Computed values

Compound & Symmetry & System & Theory & Remark & Formation energy with Fermi level at valence band top (charge +1) [eV] & Formation energy with Fermi level at valence band top (charge 0) [eV] & Formation energy with Fermi level at valence band top (charge -1) [eV] \\
\hline
HgZnS₂ & Cm & Zn-site Fe, 2a position (0.49, 0, 0.48), optimal growth conditions for forming this defect & r²SCAN with HSE06 band edges & further charges may be stable & -0.70 & 0.24 & 2.32 \\